Calculated properties

| formula | symmetry | theory | real permittivity ε′ at 633 nm | imaginary permittivity ε″ at 633 nm |
|---|---|---|---|---|
| YInSn2 | I4/mmm | r2SCAN | -16 | 42 |
| Sr$_{3}$In$_{2}$ | C2/c | r2SCAN | -5.4 | 11 |
| Ga5Al4 | I4/mmm | r2SCAN | -63 | 21 |
| Sc$_{2}$Pd$_{3}$Ge$_{2}$ | C2/m | r2SCAN | 1.9 | 20 |
| ScNiP | P2$_{1}$/m | r2SCAN | 8.7 | 21 |
| TmNi2Si2 | I4/mmm | r2SCAN | -2.2 | 9.8 |
| EuCo$_{2}$Ga$_{3}$ | Cmcm | r2SCAN | 3.8 | 20 |
| YZrP | I4/mmm | r2SCAN | 1.2 | 14 |
| Y$_{3}$In$_{2}$Al | Cmmm | r2SCAN | -3.8 | 27 |
| RbAu$_{4}$Ga$_{4}$ | I4/m | r2SCAN | 2.1 | 32 |
| NaLaCo$_{4}$P$_{4}$ | P4/mmm | r2SCAN | 1.7 | 15 |
| SrNiRhSn$_{2}$ | P4/nmm | r2SCAN | -5.9 | 13 |
| Cr$_{2}$B$_{3}$ | Cmcm | r2SCAN | -0.31 | 23 |
| ordered SnTe$_{0.8}$Se$_{0.2}$ | I4/mmm | r2SCAN+rVV10 | -20 | 54 |
| Sc$_{5}$Ni$_{4}$Au | P4/mmm | r2SCAN | -1.0 | 6.4 |
| ScRu$_{5}$Al$_{4}$ | P4/mmm | r2SCAN | -3.1 | 5.0 |
| Hf3Nb3Sn2 | R32 | r2SCAN | 0.48 | 22 |
| La$_{8}$AuZn$_{2}$ | C2/m | r2SCAN | -13 | 24 |
| Ti2TaRh3 | P4/mmm | r2SCAN | 2.3 | 24 |
| SrPtP$_{2}$ | Cmcm | r2SCAN | 8.6 | 11 |
| LaPd$_{2}$P$_{2}$ | P4/nmm | r2SCAN | 3.2 | 11 |
| La$_{6}$Ag$_{2}$Au | P-3m1 | r2SCAN | -12 | 19 |
| MgRhSi | P4/nmm | r2SCAN | -1.7 | 16 |
| Ni$_{2}$Sb$_{3}$Te | Pm | r2SCAN | 2.0 | 31 |
| La$_{2}$Ni$_{4}$SnSb$_{3}$ | P-4m2 | r2SCAN | 1.4 | 15 |
| SrHgSn | P6$_{3}$mc | r2SCAN | -3.3 | 43 |
| Pd$_{3}$Ag | I4/mmm | r2SCAN | -11 | 19 |
| Sc2GaB2 | Cmmm | r2SCAN | 5.3 | 13 |
| ScTiN2 | P4/mmm | r2SCAN | 1.2 | 2.8 |
| TaAu$_{5}$ | C2/m | r2SCAN | -5.2 | 20 |
| Sr2Ag4SnSb3 | P-4m2 | r2SCAN+rVV10 | 6.8 | 11 |
| Sc$_{3}$Pd | Pnma | r2SCAN | -2.9 | 19 |